{"compound": "YPd4Au3", "space_group": "Pmma, orthorhombic", "system": "Pt substituting for Au (site 2 of 3), 1/12 substitution", "method": "HISS", "near-Fermi-level density of states (DOS, window half-width ≈ 0.4 eV) [states/eV per atom]": 0.235}
{"compound": "Rh7Ga", "space_group": "Fm-3m, cubic", "system": "Sn substituting for Ga, 1/4 substitution", "method": "r2SCAN", "near-Fermi-level density of states (DOS, window half-width ≈ 0.4 eV) [states/eV per atom]": 0.998}
{"compound": "SrCu3O4", "space_group": "Pm-3n", "system": "neutral Cu vacancy, 32-atom cell", "method": "vdW-DF-cx", "near-Fermi-level density of states (DOS, window half-width ≈ 0.4 eV) [states/eV per atom]": 0.408}
{"compound": "Zr2TiIn", "space_group": "P4/mmm, tetragonal", "method": "HSE06", "near-Fermi-level density of states (DOS, window half-width ≈ 0.4 eV) [states/eV per atom]": 0.801}
{"compound": "LaIrZn", "space_group": "Pnma, orthorhombic", "system": "neutral vacant La site, simulation box of 24 atoms", "method": "rev-vdW-DF2", "near-Fermi-level density of states (DOS, window half-width ≈ 0.4 eV) [states/eV per atom]": 0.463}
{"compound": "LaAg2Al2", "space_group": "I4/mmm", "system": "In substituting for Ag, 25% In", "method": "PBEsol", "near-Fermi-level density of states (DOS, window half-width ≈ 0.4 eV) [states/eV per atom]": 0.471}
{"compound": "Y4As3Te", "space_group": "Pmmm, orthorhombic", "method": "r2SCAN+rVV10", "near-Fermi-level density of states (DOS, window half-width ≈ 0.4 eV) [states/eV per atom]": 0.234}
{"compound": "Cs2TaI6", "space_group": "Fm-3m", "method": "r2SCAN", "near-Fermi-level density of states (DOS, window half-width ≈ 0.4 eV) [states/eV per atom]": 0.773}
{"compound": "Pd12AuIn3", "space_group": "P4/mmm, tetragonal", "method": "r2SCAN+SOC", "near-Fermi-level density of states (DOS, window half-width ≈ 0.4 eV) [states/eV per atom]": 0.749}
{"compound": "Sr4Ga3Ge", "space_group": "Pmm2, orthorhombic", "system": "neutral O interstitial defect, simulation box of 32 atoms", "method": "r2SCAN+D3(BJ)", "near-Fermi-level density of states (DOS, window half-width ≈ 0.4 eV) [states/eV per atom]": 0.541}
{"compound": "VNi2Si3", "space_group": "R3m, rhombohedral", "method": "r2SCAN+SOC", "near-Fermi-level density of states (DOS, window half-width ≈ 0.4 eV) [states/eV per atom]": 0.503}
{"compound": "WMo3Cu2Al10", "space_group": "Cmmm", "method": "HISS", "near-Fermi-level density of states (DOS, window half-width ≈ 0.4 eV) [states/eV per atom]": 0.060}
{"compound": "L12 PdCu3", "space_group": "Pm-3m", "system": "Ag substituting for Pd, 1 in 8", "method": "HSE06", "near-Fermi-level density of states (DOS, window half-width ≈ 0.4 eV) [states/eV per atom]": 0.214}
{"compound": "PtNb2S6", "system": "sheet", "method": "HSE03", "near-Fermi-level density of states (DOS, window half-width ≈ 0.4 eV) [states/eV per atom]": 0.091}
{"compound": "InTe", "space_group": "Fm-3m", "method": "MS-B86bl", "near-Fermi-level density of states (DOS, window half-width ≈ 0.4 eV) [states/eV per atom]": 0.438}
{"compound": "Ti2MnIr2CuGa2", "space_group": "P-4m2", "method": "PBEsol", "near-Fermi-level density of states (DOS, window half-width ≈ 0.4 eV) [states/eV per atom]": 0.388}
{"compound": "YZrAs", "space_group": "P4/nmm, tetragonal", "system": "Bi substituting for As, 1/8 substitution", "method": "r2SCAN+rVV10", "near-Fermi-level density of states (DOS, window half-width ≈ 0.4 eV) [states/eV per atom]": 0.721}
{"compound": "SnGe14C", "space_group": "P3m1, trigonal", "system": "neutral vacant Ge site (site 13 of 14), simulation box of 48 atoms", "method": "GFN1-xTB (tight binding)", "near-Fermi-level density of states (DOS, window half-width ≈ 0.4 eV) [states/eV per atom]": 0.227}
{"compound": "Sr2ScPt4Zn3", "space_group": "P-4m2, tetragonal", "system": "neutral antisite Zn on the Sc sublattice, simulation box of 40 atoms", "method": "PBEsol", "near-Fermi-level density of states (DOS, window half-width ≈ 0.4 eV) [states/eV per atom]": 0.394}
{"compound": "W2TiMoTe8", "space_group": "P3m1", "system": "Nb substituting for W (site 1 of 2), 1 in 6", "method": "HSE06", "near-Fermi-level density of states (DOS, window half-width ≈ 0.4 eV) [states/eV per atom]": 0.207}
{"compound": "Sr2MgIr3Sb4", "space_group": "P-4m2, tetragonal", "method": "rev-vdW-DF2", "near-Fermi-level density of states (DOS, window half-width ≈ 0.4 eV) [states/eV per atom]": 0.515}
{"compound": "Ti", "space_group": "P6/mmm, hexagonal", "system": "substitutional Li (14-fold site), dopant: Li, 5.56%", "method": "r2SCAN", "near-Fermi-level density of states (DOS, window half-width ≈ 0.4 eV) [states/eV per atom]": 1.024}
{"compound": "HfRu2FeC", "space_group": "P2/m", "method": "HSE06", "near-Fermi-level density of states (DOS, window half-width ≈ 0.4 eV) [states/eV per atom]": 0.237}
{"compound": "Ti4VAl2C3", "space_group": "R-3m, rhombohedral", "system": "B substituting for C (next to 3 Ti and 3 V), 1/12 substitution", "method": "HSE12s", "near-Fermi-level density of states (DOS, window half-width ≈ 0.4 eV) [states/eV per atom]": 0.276}